First-principles data

LAK on r²SCAN geometries predicts that an In atom (bonded to 5 O; 3.08 Å from the defect) at interstitial H (charge -1; as H on metal; nearest metals Zn at 1.6 Å, Ga at 1.8 Å, Ga at 2.7 Å, In at 3.1 Å and Ga at 3.3 Å) in amorphous InGaZnO4 (remark: such values missed their lab check, which had only other elements; a learned potential made the glass; usually not the lowest form at this charge) has a ¹¹⁵In C_Q of -215 MHz. r2SCAN meta-GGA predicts that an In atom (neighbours O at 2.05, 2.15, 2.15, 2.16 and 2.33 Å; nearest metal In at 3.16 Å; 2.83 Å from the defect) at an O vacancy (charge +2; the missing O was bonded to 3 In; nearest metals In at 2.5 Å, In at 2.7 Å, In at 2.8 Å, In at 2.9 Å and In at 3.6 Å) in In2O3 in the amorphous phase (remark: such values missed their lab check, which had only other elements; a learned potential made the glass) has a ¹¹⁵In C_Q of 382 MHz and a quadrupolar asymmetry of 0.50.